According to r2SCAN+rVV10, the reaction GeH3* → GeH* + H2(g) (elimination from an adsorbed fragment; the group's H leaves with one of its own H atoms) at the two atoms of one dimer (Ge-GeH3 and Ge-H) on otherwise hydrogen-terminated Si(001) 2x1 surface (periodic surface cell, 2.36 nm²) (remark: not checked against measurements; a lower path may exist) has an Ea of 1.84 eV and an Eb,rev referenced to the adsorbed products of 0.45 eV. According to ωB97M-V//r2SCAN+rVV10, the reaction SiHCl3(g) + H* → SiHCl2* + HCl(g) (exchange with a surface group; the two bonds swap partners) at a surface Ge atom on H-passivated Ge(111) (periodic surface cell, 1.25 nm²) (remark: not checked against measurements) has an activation barrier relative to the adsorbed state of 2.27 eV, an apparent barrier referenced to separated reactants of 1.96 eV, an Eb,rev referenced to the adsorbed products of 1.75 eV and an overall activation energy, largest rise from any state to a later one, with desorption included of 2.27 eV. At the RPBE//r2SCAN+rVV10 level, the reaction H* + H* → H2(g) (recombinative desorption) at two bonded surface atoms (Ga-H and N-H) on otherwise clean (10-10)-oriented In0.25Ga0.75N surface (periodic surface cell, 1.39 nm²) (remark: r2SCAN+rVV10 missed its lab check on barriers; one random arrangement of the alloy) shows an Ea of 2.34 eV and an Eb,rev referenced to the adsorbed products of 0.76 eV. At the optB88-vdW//r2SCAN+rVV10 level, the reaction RuCp2 → Ru(C5H5)* + C5H5* (RuCp2 = bis(cyclopentadienyl)ruthenium) on Pt(111) (clean surface) (simulation cell cross-section 1.07 nm²) (remark: r2SCAN+rVV10 missed its lab check on barriers; a higher saddle may lie on the way; crowded by its periodic images; its electronic state is in doubt; the adsorbed molecule has a nearly broken bond) shows an activation energy from the adsorbed state of 0.18 eV. According to r2SCAN+rVV10, the reaction N-H* + AlCl3 → N-AlCl2* + HCl (first ligand exchange) on β-phase Si3N4(0001) with surface group densities of 6.0 nm⁻² (NH2) and 6.0 nm⁻² (NH) (periodic surface cell, 1.50 nm²) (remark: this method missed its lab check on barriers; the saddle may be that of another motion) has an activation barrier relative to the adsorbed state of 1.41 eV, an apparent barrier referenced to separated reactants of -0.98 eV, an Ea,rev (from an intermediate) of 0.26 eV and an overall activation energy, largest rise from any state to a later one, with desorption included of 1.78 eV. According to rev-vdW-DF2//r2SCAN+rVV10, the reaction SiMe3(NMe2) → SiMe3* + NMe2* (dissociative adsorption) on bare GaN(10-10) (0.99 nm² cell) (remark: r2SCAN+rVV10 missed its lab check on barriers) has an activation barrier relative to the adsorbed state of 0.45 eV, an apparent barrier referenced to separated reactants of -1.06 eV and a reverse reaction barrier of 0.80 eV. At the r2SCAN+rVV10 level, the reaction O-H* + SiMe3(NMe2) → O-SiMe3* + HNMe2 (first ligand exchange) on hydroxylated bixbyite In2O3(111) with 3.4×10¹⁴ cm⁻² bridging OH groups (periodic surface cell, 1.78 nm²) (remark: this method missed its lab check on barriers; a lower path may exist; the saddle may be that of another motion) shows an activation barrier relative to the adsorbed state of 0.74 eV, an apparent barrier referenced to separated reactants of -0.22 eV, an Eb,rev referenced to the adsorbed products of 0.55 eV and an overall activation energy, largest rise from any state to a later one, with desorption included of 0.74 eV. According to rev-vdW-DF2//r2SCAN+rVV10, the reaction C5H13O2Si* + H2O → C5H14O3Si + H* at a full inhibitor layer of trimethoxy(propyl)silane (bound by Si(nPr)(OMe)3 + H* → SiC5H13O2* + CH4O; 2.0 per nm²) on amorphous TiO2 surface with an OH density of 4.1 nm⁻² (simulation cell cross-section 1.46 nm²) (remark: r2SCAN+rVV10 missed its lab check on layers' densities and losses; one patch of a glass that a learned potential made; the reference surface relaxed to a lower form) has an activation energy from the adsorbed state of 1.45 eV, a transition-state energy referenced to the reactants at infinite separation of 0.70 eV, a ΔE, separated reactants → adsorbed products of 0.08 eV, an energy of the separated products relative to the separated reactants of 1.03 eV and a byproduct desorption energy, E_des of 0.95 eV. According to rev-vdW-DF2//r2SCAN+rVV10, the reaction SiHCl3(g) → SiHCl2* + Cl* (dissociative adsorption) at two neighbouring top atoms (bare C and bare C) on otherwise H-covered 4H-SiC(000-1) (periodic surface cell, 0.98 nm²) (remark: r2SCAN+rVV10 missed its lab check on barriers; a spin crossing wasn't calculated; its electronic state is in doubt) has an activation barrier relative to the adsorbed state of 0.38 eV, an apparent barrier referenced to separated reactants of 0.00 eV, a reverse reaction barrier of 2.92 eV and an overall kinetic barrier (largest cumulative energy climb between any state and a later one) of 0.38 eV. According to ωB97M-V//r2SCAN+rVV10, the etch step *AlF2 + HCl(g) → *AlF2-Cl + H (on 1 N) (HCl splitting its H-Cl bond) on AlN(0001), with three F for every four top Al atoms (1.00 nm^2 surface supercell) (remark: not checked against measurements; a higher saddle may lie on the way; a lower path may exist; the polar slab has an unscreened field; the saddle covers only a later part of the step) has an activation barrier relative to the adsorbed state of 1.40 eV and an energy of the TS referenced to the separated reactants of 0.31 eV. According to rev-vdW-DF2//r2SCAN+rVV10, the etch step H2O2(g) → H2O (near the surface, with no covalent bond to it) + O (on the site's own Si and its neighbour Si), with the surface's Si-Si (the named bond) parted (the first reaction of H2O2 near the Si-Si dimer bond of (*Ge)(*Si)(*SiH)SiH; Ge in place of one of the site's Si neighbours) on Si(100)-(2×1):H with one H on each dimer atom (1.18 nm^2 surface supercell) (remark: r2SCAN+rVV10 missed its lab check on barriers; another bond may react more easily) has an activation barrier relative to the adsorbed state of 0.57 eV, an energy of the TS referenced to the separated reactants of 0.36 eV, an Ea,rev of 5.47 eV and an overall barrier height, max(Ej − Ei) for state j after state i of 0.57 eV. According to HSE06-D3(BJ)//r2SCAN+rVV10, the reaction S (adatom) + Ge (top layer) → S (top layer) + Ge (adatom) (an adatom's exchange into the top layer) on clean Si(001)-2×1 terminated by a monolayer of Ge (periodic surface cell, 2.36 nm²) (remark: not checked against measurements; a spin crossing wasn't calculated; its electronic state is in doubt) has an Ea of 1.14 eV and a reverse reaction barrier of 1.52 eV. At the RPBE//r2SCAN+rVV10 level, the reaction BuSH → SH* + C4H9* (BuSH = butanethiol) on Cu(100) (clean surface) (simulation cell cross-section 1.01 nm²) (remark: r2SCAN+rVV10 missed its lab check on barriers) shows an activation energy from the adsorbed state of 1.05 eV and a transition-state energy referenced to the reactants at infinite separation of 1.16 eV. According to r2SCAN+rVV10, the reaction RuCp2 → Ru(C5H5)* + C5H5* (RuCp2 = bis(cyclopentadienyl)ruthenium) on OH-covered Cu2O(100) (5.6 bridging OH per nm²), a model for native Cu oxide (simulation cell cross-section 1.43 nm²) (remark: this method missed its lab check on barriers) has an activation energy from the adsorbed state of 2.68 eV and a transition-state energy referenced to the reactants at infinite separation of 1.78 eV. According to HSE06-D3(BJ)//r2SCAN+rVV10 with a CCSD(T) cluster correction, the etch step (*O)2SiF2 + H2S(g) → (*O)SiF2(SH) + *OH (H2S breaking the Si-O back bond; once the site has reacted with 1 HF) on low-cristobalite SiO2(101) carrying 4.9 single silanol (≡Si–OH) sites per nm² (supercell cross-section 1.63 nm²) (remark: r2SCAN+rVV10 missed its lab check on barriers; a higher saddle may lie on the way) has an activation barrier relative to the adsorbed reactants of 2.13 eV, a ΔE‡ measured from the separated reactants of 1.63 eV and an activation energy of the reverse reaction of 1.07 eV. At the r2SCAN+rVV10 level, the ligand transfer F* + Hacac → acac* + HF, which hands acac to a top Al atom (originally bonded to 2 O and 2 F) on amorphous Al2O3 film surface carrying 7.2 fluorine atoms per nm² (1.11 nm^2 surface supercell) (remark: this method missed its lab check on barriers; a higher saddle may lie on the way; one patch of a glass that a learned potential made; the barrier may be largely the molecule's release from another site; the surface is metastable, as it has a lower form) shows an activation barrier relative to the adsorbed state of 1.28 eV, an energy of the TS referenced to the separated reactants of -0.47 eV and a reverse barrier height referenced to the adsorbed products of 0.07 eV. According to rev-vdW-DF2//r2SCAN+rVV10, the etch step *Ni + *Cl → NiCl(g) (the Ni is an adatom, and takes Cl from the terrace) on (110) surface of NiAl with 1.1 terrace Cl per nm² (0.92 nm^2 surface supercell) (remark: not checked against measurements; another form of the site takes a further ligand with no barrier) has an Ea of 0.01 eV and a reverse barrier height referenced to the adsorbed products of 0.46 eV. According to rev-vdW-DF2//r2SCAN+rVV10, the reaction Hf(NMe2)4 → Hf(NMe2)3* + NMe2* (dissociative adsorption) on bare wurtzite ZnO(10-10) (1.34 nm² cell) (remark: r2SCAN+rVV10 missed its lab check on barriers; a higher saddle may lie on the way; crowded by its periodic images; the saddle covers only a later part of the step) has an activation barrier relative to the adsorbed state of 0.17 eV, an apparent barrier referenced to separated reactants of -3.16 eV and a reverse reaction barrier of 0.13 eV. At the optB88-vdW//r2SCAN+rVV10 level, the reaction CH3S* → CH3* + S* at a full inhibitor layer of methanethiol (bound by MeSH → CH3S* + ½ H2; 8.1 per nm²) on W(110) (clean surface) (simulation cell cross-section 1.48 nm²) (remark: r2SCAN+rVV10 missed its lab check on layers' densities and losses; a higher saddle may lie on the way; other bonds change too) shows an Ea of 0.92 eV. At the RPBE//r2SCAN+rVV10 level, the reaction MoF6 → MoF5* + F* (dissociative adsorption) on clean (111) surface of Al (periodic surface cell, 1.10 nm²) (remark: r2SCAN+rVV10 missed its lab check on barriers; a barrierless path may exist) shows an activation barrier relative to the adsorbed state of 0.38 eV, an apparent barrier referenced to separated reactants of -1.84 eV and a reverse reaction barrier of 0.16 eV. According to r2SCAN+rVV10, the etch step *MoCl2 + *Cl → MoCl3(g) (the Mo is an adatom, and takes Cl from the terrace) on Mo(110) with a terrace Cl density of 0.9 per nm² (1.12 nm^2 surface supercell) (remark: not checked against measurements; other bonds change too) has an Ea of 1.08 eV and a reverse barrier height referenced to the adsorbed products of 0.43 eV. At the rev-vdW-DF2//r2SCAN+rVV10 level, the reaction C2H3O2* + H2 → AcOH + H* at a full inhibitor layer of acetic acid (bound by AcOH → C2H3O2* + ½ H2; 7.6 per nm²) on Ru(0001) (clean surface) (simulation cell cross-section 1.57 nm²) (remark: r2SCAN+rVV10 missed its lab check on layers' densities and losses; includes a rearrangement of the surface) shows an activation energy from the adsorbed state of 1.44 eV. According to r2SCAN+rVV10, the reaction O-H* + AlMe3 → O-AlMe2* + CH4 (first ligand exchange) on amorphous InGaZnO4 with 6.9 OH per nm² (1.16 nm² cell) (remark: this method missed its lab check on barriers; one patch of a glass that a learned potential made) has an activation barrier relative to the adsorbed state of 0.47 eV, an apparent barrier referenced to separated reactants of -1.39 eV and an Eb,rev referenced to the adsorbed products of 1.94 eV. According to rev-vdW-DF2//r2SCAN+rVV10, the reaction Sn (adatom) + Si (top layer) → Sn (top layer) + Si (adatom) (an adatom's exchange into the top layer) on biaxially strained (−3.0%) clean Si(001)-(2×1) (periodic surface cell, 2.22 nm²) (remark: not checked against measurements) has an Ea of 1.41 eV and a reverse reaction barrier of 0.82 eV. At the rev-vdW-DF2//r2SCAN+rVV10 level, the reaction [C5H4N]* + MoCl5 → Cl* + [C5H4N]MoCl4* at a full inhibitor layer of pyridine (bound by pyridine → C5H4N* + ½ H2; 4.5 per nm²) on clean TiN(100) (simulation cell cross-section 1.78 nm²) (remark: not checked against measurements; a structure isn't fully relaxed; from a constrained structure, not a true saddle; its electronic state is in doubt; the adsorbed precursor is ionized, so this holds only at about one per cell) shows an activation energy from the adsorbed state of 3.89 eV. At the ωB97M-V//r2SCAN+rVV10 level, the reaction O-H* + O-HfCl3* → (O)2HfCl2* + HCl (later ligand exchange; following O-H* + HfCl4 → O-HfCl3* + HCl; the grafted Hf is bonded to two O and one OH of the surface) on hydroxylated m-HfO2(-111) (2.3 terminal OH nm⁻², 2.3 bridging OH nm⁻²) (periodic surface cell, 1.31 nm²) (remark: r2SCAN+rVV10 missed its lab check on barriers) shows an Ea of 1.66 eV, an Eb,rev referenced to the adsorbed products of 0.03 eV and an overall activation energy, largest rise from any state to a later one, with desorption included of 2.19 eV.